1. IrNiO4, slab model of the (001) surface, thickness ≈ 10 Å, indices referred to the ordered cell, N substituted for the outermost O: LDA (remark: doubtful) work function 5.93 eV
2. Fr2SnI4 (#139), (100)-oriented surface, film 12.3 angstroms in thickness: SCAN+rVV10 (remark: doubtful: it includes the strain energy of another functional's geometry) surface energy 0.10 J/m^2
3. KSnF3 (R-3), (10-11) surface, 21.4 Å film: r2SCAN ionisation energy 5.12 eV
4. ZrPt2S2Se4 (#8), ultrathin sheet, number of layers: 1: r2SCAN+rVV10 (remark: doubtful: it includes the strain energy of another functional's geometry) formation energy -0.76 eV/atom
5. ordered Ta0.25Nb1.75C (#8), close dopant pair: MACE-MPA-0 (machine-learned potential) (remark: doubtful: the cells may differ in a second way, such as a distortion that only some of them made, so their differences needn't come from the stated change) pair interaction energy (negative = attractive) -0.071 eV
6. TiCoNi2Si2 (#11), (001)-oriented surface, film 13.9 angstroms in thickness: HISS work function 4.51 eV
7. AuSn5P4 (#139): HSE06 density of electronic states g(E) within roughly 0.2 eV on either side of the Fermi level 0.345 states/eV per atom
8. VWGeSi3 (#99), (110)-oriented surface, film 6.8 angstroms in thickness: r2SCAN surface energy 2.17 J/m^2
9. InGa4P4Sb (Imm2), neutral Ga-on-P antisite (next to 4 Ga), 30-atom cell: LDA (remark: doubtful) total spin moment m_s of the cell 0.180 μB, maximum spin magnetic moment on a single atom 0.032 μB
10. ordered Sn0.25Ge0.75 (#44), (110)-oriented surface, 11.9 Å thick hydrogen-passivated film: HSE03+SOC (remark: doubtful: this k-mesh is coarse for a metal) ionisation energy 4.54 eV
11. Cs2Ba3Cu2Sb2S10 (#2), Br-on-S substitution (Br(S)) (site 1 of 5), 1 of 20 replaced: r2SCAN total spin moment m_s of the cell 1 μB, maximum spin magnetic moment on a single atom 0.224 μB
12. Pb3SSeTe (#12): PBEsol bulk modulus K 51 GPa
13. Ti3Al (#194), Ag-on-Ti substitution (Ag(Ti)), 1 of 18 replaced: MACE-MPA-0 (machine-learned potential) substitution energy 0.62 eV
14. Se (#15): TASK CBM effective mass 0.22 mₑ
15. YScIr (#62), (001)-oriented surface, film 8.6 angstroms in thickness: PBEsol surface energy 1.21 J/m^2
16. Ti4IrRh (#123): r2SCAN density of electronic states g(E) within roughly 0.4 eV on either side of the Fermi level 0.516 states/eV per atom
17. A15 V3Au, Al-on-Au substitution (Al(Au)), 1 of 8 replaced: r2SCAN+SOC density of electronic states g(E) within roughly 0.4 eV on either side of the Fermi level 1.206 states/eV per atom
18. Ba2SnPb3Te6 (#8): r2SCAN volumetric mass density 6.575 g/cm3, mean nearest-neighbour (NN) spacing 3.300 angstrom, lattice parameter a 24.64 angstrom, unit-cell parameter b 4.726 angstrom, c lattice constant 8.188 angstrom, conventional unit-cell parameter β 109.4 °
19. fluorite-type PtAl2 (Fm-3m), Sb substituting for Pt, 1 in 16: HSE06 density of electronic states g(E) within roughly 0.4 eV on either side of the Fermi level 0.311 states/eV per atom
20. CrIr4 (#87), (001)-oriented surface, film 5.7 angstroms in thickness: r2SCAN density of electronic states g(E) within roughly 0.2 eV on either side of the Fermi level 0.996 states/eV per atom, spin polarization around the Fermi energy 15.58 %, maximum spin magnetic moment on a single atom 3.441 μB
21. ordered PtS0.25Se1.75 (#156), neutral Li at an interstitial site (Li(i)), 36 atoms/cell: r2SCAN+D3(BJ) greatest distance moved by any host atom 0.192 angstrom
22. Bi2S2Se (#71), (010)-oriented surface, film 13.8 angstroms in thickness: revTPSS calculated VBM–CBM gap 1.09 eV
23. HfMn2P2, slab model of the (100) surface, thickness ≈ 8 Å, indices referred to the ordered cell, Re substituted for the outermost Mn: PBEsol mean nearest-neighbour (NN) spacing 2.316 angstrom, thickness t measured between outermost atomic centres 5.996 angstrom, substituent–host NN distance in the slab 2.262 angstrom
24. LaOH (#216), (110)-oriented surface, film 9.9 angstroms in thickness: LDA EA 1.63 eV